At the DFT-HSE06 level, Ti4Ir3 (P-1) shows a calculated band gap of 0.00 eV.

At the DFT-PBEsol level, a neutral Cr-on-vanadium antisite (8-fold site) in V₄W₃Cr (P4/mmm) (32-atom supercell, referenced to the pure elements) shows a defect formation energy of 0.04 eV.